Computed values

red lead (Pb3O4), nickel interstitial (Ni_{i}); the study of a defect (r²SCAN, against HSE06's band edges); ΔHf of the defect at EF = E_VBM + Eg/2 in its most favorable growth limit 2.50 eV; interstitial formation energy at mid-gap (elemental reference) 0.77 eV
monoclinic MnTl2Cl4 (space group P2_1/m); r²SCAN+rVV10; magnetization M 0.00 Bohr magnetons per atom
thortveitite-type cadmium pyroarsenate (space group C2/m); HSE06; computed Eg (direct) 4.17 eV
AgHf4N3 (space group R-3m), neutral N vacancy, N-rich; r2SCAN; E_f 3.70 eV
thenardite-type cadmium orthosilicate, neutral cadmium vacancy (VCd); r2SCAN; net magnetic moment of the vacancy supercell relative to the pristine supercell 1.98 μB
monoclinic trilead diarsenate (space group P2_1/c); r2SCAN; elastic shear modulus 25 GPa; Young's modulus 64 GPa
Zr6Rh7Ga16 (space group Fm-3m), (331) surface; r2SCAN; E_surf 1.56 J m-2
monoclinic TaFeSe3 (space group P2_1/m); r²SCAN+rVV10; density 7.19 g cm⁻³; energy above the lowest-energy combination of other phases 11 meV per atom; cohesive energy Ec 4.98 eV per atom; total density of states (TDOS) at EF 0.10 per eV per atom
tetragonal Cu9NaGe4 (space group I4/mcm); r2SCAN; elastic shear modulus 46 GPa; Young's modulus 122 GPa
cubic InBa (space group Pm-3m), (321) facet; r2SCAN; E_surf 0.53 J m-2
hexagonal CdKAs (space group P6_3/mmc); r2SCAN; density 4.22 g cm⁻³; energy above the lowest-energy combination of other phases 18 meV per atom; cohesive energy Ec 2.14 eV per atom
tetragonal CoFe2 (space group I4/mmm), (110) facet; r2SCAN; E_surf 2.69 J m-2
tetragonal Cu3GeS4 (space group I-42m), (102) facet; the study of adsorption in HSE06 (starting from r²SCAN's structures); hybrid-DFT (HSE06) adsorption energy for *H -1.06 eV; hybrid-DFT (HSE06) adsorption energy for *S 0.27 eV; E_ads(H) − E_ads(S) (HSE06) -1.33 eV
rhombohedral SnSm2I2 (space group R-3m); r²SCAN+rVV10; density 6.14 g cm⁻³; energy above the lowest-energy combination of other phases -43 meV per atom
vysotskite (PdS) (space group P42/m); HSE06 with spin-orbit coupling; difference between the direct and fundamental band gaps (HSE06+SOC) 0.20 eV; HSE06 energy gap without minus with spin-orbit interaction -0.01 eV
Er2C2Te (space group C2/c); r²SCAN+rVV10; volume per atom 19.2 Å^3/atom